We ran one-shot HSE06 on r2SCAN+rVV10 orbitals and geometries on a free-standing (001) slab of polar orthorhombic (Pca21) HfO₂ with 2 cation layers (polar axis: c, cell area: 26 Å², adsorbed H₂O: 2 per face, H⁺ moved from positive to negative face: 1) (remark: not checked against measurements; sensitive to the arrangement of H; the k-mesh can miss a band edge) and found that its IP of the P+ surface is 6.74 eV, its IP (P⁻ surface) is 6.89 eV, its EA (positive polar face) is 0.75 eV, its P− surface electron affinity is 0.90 eV and its calculated band gap (counting any surface states) is 6.0 eV.
When an antipolar Pbca ZrO₂ (100) slab in vacuum (5 cation layers) (clean slab, indexed to a 10.1 × 5.3 × 5.1 Å bulk cell) is calculated with r2SCAN+rVV10 (remark: the same calculation in HSE06 missed its lab check; it may have no barrier to the lower form; only metastable; the k-mesh can miss a band edge), the bulk-referenced ionization potential on the side with the higher vacuum level is 7.76 eV and the ionisation energy from the bulk band edge (face with the lower vacuum level) is 7.69 eV.
When an m-Hf₀.₅Zr₀.₅O₂ (100) slab in vacuum (P21/c, 6 cation layers) (ordering: alternating Hf/Zr planes, added O (as peroxide): 2 per face per cell, cell area: 27 Å²) is calculated with r2SCAN+rVV10 (remark: the same calculation in HSE06 missed its lab check; the k-mesh can miss a band edge), the IP (bulk VBM, average of both sides) is 9.21 eV.
We ran r2SCAN+rVV10 on an isolated slab of 6 cation layers cleaved from bulk rutile TiO₂ (P42/mnm) along the (100) plane (2×2 surface unit cell, area 54 Å², H₂O adsorbed on both sides, 3 on each) (remark: not checked against measurements; sensitive to the arrangement of H; the k-mesh can miss a band edge) and found that its mean ionization potential (IP) of the top and bottom surfaces is 6.69 eV, its Eea averaged over the two sides is 4.17 eV and its calculated band gap (counting any surface states) is 2.5 eV.